Calculated properties

formula & space group & theory & result \\
\hline
Ba2Pt3NbO12 & C2 & HSE06 hybrid DFT & calculated electronic band gap 0.00 eV \\
Tl$_2$PdBr$_3$F & Amm2 & HSE06 hybrid DFT & calculated electronic band gap 1.61 eV \\
Ba2Au3ZnSn4 & P-4m2 & r2SCAN meta-GGA & Re ε$_r$ at 633 nm wavelength -1.9; imaginary part of the dielectric function at 633 nm 15 \\
Y$_2$H$_2$BrCl$_3$ & P3m1 & r2SCAN+rVV10 & energy above the hull (EAH) 1 meV per atom; crystal binding energy relative to isolated atoms 4.37 eV atom⁻¹; calculated density 3.78 g/cm3 \\